Q: What does RPBE give for Zn diffusion within the Σ5 symmetric tilt grain boundary with (210) boundary plane and [001] tilt axis in fcc Ir (remark: the same calculation in r2SCAN missed its lab check)?
A: The energy barrier for migration along [001] of the pair formed by Zn on an Ir site and an Ir vacancy is 1.53 eV, the energy barrier for migration along [1-20] of the pair formed by Zn on an Ir site and an Ir vacancy is 1.77 eV, the Em(Zn_i) along [001], interstitial or interstitialcy is 1.44 eV and the Em(Zn_i) along [1-20], interstitial or interstitialcy is 2.06 eV.